First-principles data

AlGa3Sb4 in P-43m by PET-OMat-S (machine-learned potential) -> modulus of rigidity (Hill average) 30.09 GPa, isotropic Young's modulus in the Voigt–Reuss–Hill (VRH) scheme 74.45 GPa, excess enthalpy over a mechanical mixture of F-43m GaSb and F-43m AlSb 1.220 meV per atom, VRH Poisson's ratio 0.237, Vickers hardness (empirical model) 4.544 GPa, longitudinal wave speed c_L in a polycrystal 4.183 km s⁻¹
zinc metasilicate (ZnSiO3) in R32 by rigid-ion Morse (force field) -> modulus of rigidity (Hill average) 73.54 GPa, isotropic Young's modulus in the Voigt–Reuss–Hill (VRH) scheme 198.5 GPa, elastic stiffness constant C11 344.5 GPa, elastic stiffness constant C12 187.6 GPa, elastic stiffness constant C13 110.3 GPa, elastic stiffness constant C33 473.0 GPa
W3Ge2Si4 in C2/m by MACE-MPA-0 (machine-learned potential) -> modulus of rigidity (Hill average) 177.1 GPa, isotropic Young's modulus in the Voigt–Reuss–Hill (VRH) scheme 433.3 GPa, VRH Poisson's ratio 0.223, longitudinal wave speed c_L in a polycrystal 6.846 km s⁻¹, polycrystalline shear wave velocity 4.087 km s⁻¹, elastic Debye temperature θ_D 557.7 K
RbSn4P3O12 in F-43c by MACE-MPA-0 (machine-learned potential) -> modulus of rigidity (Hill average) 13.91 GPa, isotropic Young's modulus in the Voigt–Reuss–Hill (VRH) scheme 34.09 GPa, maximum zone-centre vibrational frequency of the computational cell 975.5 cm^-1, VRH Poisson's ratio 0.226, longitudinal wave speed c_L in a polycrystal 3.285 km s⁻¹, polycrystalline shear wave velocity 1.955 km s⁻¹
Ga8PN7 in Fm-3m by MACE-MPA-0 (machine-learned potential) -> modulus of rigidity (Hill average) 72.12 GPa, isotropic Young's modulus in the Voigt–Reuss–Hill (VRH) scheme 190.3 GPa, elastic stiffness constant C11 227.0 GPa, elastic stiffness constant C12 150.0 GPa, elastic stiffness constant C44 109.7 GPa, maximum zone-centre vibrational frequency of the computational cell 461.1 cm^-1
SnSiO4 in C2 by rigid-ion Morse (force field) -> modulus of rigidity (Hill average) 16.87 GPa, isotropic Young's modulus in the Voigt–Reuss–Hill (VRH) scheme 45.18 GPa, maximum zone-centre vibrational frequency of the computational cell 974.8 cm^-1, VRH Poisson's ratio 0.339, longitudinal wave speed c_L in a polycrystal 4.861 km s⁻¹, polycrystalline shear wave velocity 2.397 km s⁻¹
MgBiSbO6 in P42nm by r2SCAN meta-GGA (remark: doubtful) -> modulus of rigidity (Hill average) 86.30 GPa, isotropic Young's modulus in the Voigt–Reuss–Hill (VRH) scheme 219.8 GPa, VRH Poisson's ratio 0.273, longitudinal wave speed c_L in a polycrystal 6.305 km s⁻¹, polycrystalline shear wave velocity 3.521 km s⁻¹, elastic Debye temperature θ_D 510.4 K
NiPt2Pd3Si3 in Amm2 by PET-OMat-S (machine-learned potential) -> modulus of rigidity (Hill average) 31.18 GPa, isotropic Young's modulus in the Voigt–Reuss–Hill (VRH) scheme 88.33 GPa, maximum zone-centre vibrational frequency of the computational cell 376.8 cm^-1, excess enthalpy over a mechanical mixture of Amm2 PtPdSi and Amm2 NiPdSi -28.24 meV per atom, VRH Poisson's ratio 0.416, longitudinal wave speed c_L in a polycrystal 4.402 km s⁻¹
Ni2Al5 in C2/m by PET-OMat-S (machine-learned potential) -> modulus of rigidity (Hill average) 41.62 GPa, isotropic Young's modulus in the Voigt–Reuss–Hill (VRH) scheme 110.7 GPa, VRH Poisson's ratio 0.330, longitudinal wave speed c_L in a polycrystal 6.185 km s⁻¹, polycrystalline shear wave velocity 3.119 km s⁻¹, elastic Debye temperature θ_D 432.1 K
In5NP3As in Imm2 by PET-OMat-S (machine-learned potential) -> modulus of rigidity (Hill average) 32.26 GPa, isotropic Young's modulus in the Voigt–Reuss–Hill (VRH) scheme 82.62 GPa, VRH Poisson's ratio 0.281, Vickers hardness (empirical model) 4.871 GPa, longitudinal wave speed c_L in a polycrystal 4.551 km s⁻¹, polycrystalline shear wave velocity 2.512 km s⁻¹
Bi2FeRuO6 in R3 by SevenNet-0 (machine-learned potential) -> modulus of rigidity (Hill average) 27.11 GPa, isotropic Young's modulus in the Voigt–Reuss–Hill (VRH) scheme 73.47 GPa, maximum zone-centre vibrational frequency of the computational cell 507.4 cm^-1, VRH Poisson's ratio 0.355, longitudinal wave speed c_L in a polycrystal 3.775 km s⁻¹, polycrystalline shear wave velocity 1.790 km s⁻¹
YIn3N4 in Cmmm by DFT (PBE) (remark: doubtful) -> modulus of rigidity (Hill average) 82.27 GPa, isotropic Young's modulus in the Voigt–Reuss–Hill (VRH) scheme 209.9 GPa, VRH Poisson's ratio 0.276, longitudinal wave speed c_L in a polycrystal 5.936 km s⁻¹, polycrystalline shear wave velocity 3.304 km s⁻¹, elastic Debye temperature θ_D 460.3 K
Hf4CN3 in I4/mmm by MACE-MPA-0 (machine-learned potential) -> modulus of rigidity (Hill average) 173.0 GPa, isotropic Young's modulus in the Voigt–Reuss–Hill (VRH) scheme 435.0 GPa, elastic stiffness constant C11 585.0 GPa, elastic stiffness constant C12 167.9 GPa, elastic stiffness constant C13 160.0 GPa, elastic stiffness constant C33 545.2 GPa
LiAgTaNbO6 in R3 by r2SCAN meta-GGA -> modulus of rigidity (Hill average) 53.63 GPa, isotropic Young's modulus in the Voigt–Reuss–Hill (VRH) scheme 139.4 GPa, elastic stiffness constant C11 196.7 GPa, elastic stiffness constant C12 67.02 GPa, elastic stiffness constant C13 73.88 GPa, elastic stiffness constant C33 221.4 GPa
NaSbTeSe in P2/m by MACE-MPA-0+D3(BJ) (machine-learned potential) -> modulus of rigidity (Hill average) 19.29 GPa, isotropic Young's modulus in the Voigt–Reuss–Hill (VRH) scheme 49.13 GPa, maximum zone-centre vibrational frequency of the computational cell 206.7 cm^-1, excess enthalpy over a mechanical mixture of R-3m NaSbTe2 and R-3m NaSbSe2 22.08 meV per atom, VRH Poisson's ratio 0.274, longitudinal wave speed c_L in a polycrystal 3.433 km s⁻¹
Ti2Br3Cl5 in P1 by PET-MAD-S 1.6+D3(BJ) (machine-learned potential) -> modulus of rigidity (Hill average) 7.61 GPa, isotropic Young's modulus in the Voigt–Reuss–Hill (VRH) scheme 19.19 GPa, maximum zone-centre vibrational frequency of the computational cell 435.6 cm^-1, excess enthalpy over a mechanical mixture of P2/c TiCl4 and P2/c TiBr4 -1.961 meV per atom, VRH Poisson's ratio 0.261